Q: What does HSE06-D3(BJ)//r2SCAN+rVV10 give for the reaction O-SiH2(NEt2)* + H2 → O-SiH3* + HNEt2 (co-reactant's ligand exchange; following O-H* + SiH2(NEt2)2 → O-SiH2(NEt2)* + HNEt2; the grafted Si is bonded to one O of the surface) on α-cristobalite SiO2(101) with a single-silanol density of 4.9 nm⁻² (in-plane supercell area of 1.63 nm²) (remark: r2SCAN+rVV10 missed its lab check on barriers; a lower path may exist)?
A: The activation barrier (from the adsorbed state) is 1.80 eV, the transition-state energy (relative to the separated reactants) is 1.73 eV, the reverse barrier (from the adsorbed products) is 1.46 eV and the overall barrier (largest rise from any state to a later one, desorption included) is 1.80 eV.